DFT results

Q: What does r²SCAN give for Sc5Si6 in Cmmm?
A: The scandium 3d occupation number per atom is 2.0, the occupied Sc 3d band center relative to the Fermi level is -1.96 eV, the silicon 3p occupation number per atom is 3.1 and the occupied Si 3p band center relative to the Fermi level is -3.74 eV.

Q: What does r²SCAN+U give for MnCu5F12 in C2/m?
A: The copper 3d occupation number per atom is 9.1, the occupied Cu 3d band center relative to the valence band maximum is -4.43 eV, the manganese 3d occupation number per atom is 5.1, the occupied Mn 3d band center relative to the valence band maximum is -2.08 eV, the fluorine 2p occupation number per atom is 5.7 and the occupied F 2p band center relative to the valence band maximum is -4.82 eV.